Simulation summary

GGA-PBEsol run on LiAgO [Cmmm] finished: bulk modulus = 88 GPa
SevenNet-l3i5 (machine-learned potential) run on Ba₂HfSe₄ [I4/mmm] finished: bulk modulus = 48 GPa
GGA-PBEsol run on chromatite (CaCrO₄), at 2.5 GPa finished: bulk modulus = 92 GPa [experiment: CaCrO4 (I41/amd) at ambient pressure: bulk modulus = 103.7 GPa]
GGA-PBEsol run on Gd₂Ni₂Si₅Ge [Amm2] finished: bulk modulus = 120 GPa
MACE-MPA-0 (machine-learned potential) run on CrMoSi₄C₆ [P3m1] finished: bulk modulus = 165 GPa
SevenNet-l3i5 (machine-learned potential) run on Sr2ThS4 [Cmmm] finished: bulk modulus = 35 GPa
PET-OMAD-S (machine-learned potential) run on WTiSiGe3 [Amm2] finished: bulk modulus = 153 GPa
SevenNet-l3i5 (machine-learned potential) run on TiVC [I41md] (remark: doubtful: it relaxed to a cell whose proportions differ from the given one's by over 8%) finished: bulk modulus = 181 GPa
GGA-PBEsol run on RbScF₂BrCl [I4/mmm] finished: bulk modulus = 43 GPa
GGA-PBEsol run on LuNbO₄ [Cmcm] finished: bulk modulus = 68 GPa
SOGGA run on Hg₂Zn₄SeTe₅ [P3m1] finished: bulk modulus = 50 GPa
GGA-PBEsol run on SrPdO₃ [P6₃22] finished: bulk modulus = 99 GPa
GGA-PBEsol run on SrNbSbO₆ [P312] finished: bulk modulus = 95 GPa
PET-OMat-S (machine-learned potential) run on Lu₂RhNi [P4/mmm] finished: bulk modulus = 106 GPa
LDA run on B2PN [I-42d] finished: bulk modulus = 252 GPa
GGA-PBEsol run on Rh₂In₃Sn [Fmm2] finished: bulk modulus = 111 GPa
PET-OMat-S (machine-learned potential) run on Zr₂BTe [R3̄m] finished: bulk modulus = 113 GPa
GGA-PBEsol run on CaHgIn₂F₁₀ [P1̄] finished: bulk modulus = 28 GPa
GGA-PBEsol run on TiMoCu [P4/nmm] finished: bulk modulus = 189 GPa
MACE-MPA-0+D3(BJ) (machine-learned potential) run on CsLiSnCl6 [P312] finished: bulk modulus = 14 GPa
PET-OMat-S (machine-learned potential) run on CaNb2Pt2 [I4/mmm] finished: bulk modulus = 100 GPa
rev-vdW-DF2 run on SnSiSe₄ [I4̄] finished: bulk modulus = 21 GPa
GGA-PBEsol run on Mo₄MgGeC₂ [P6̄m2] finished: bulk modulus = 176 GPa
HSE run on LiTlCl₂ [Cmcm] finished: bulk modulus = 21 GPa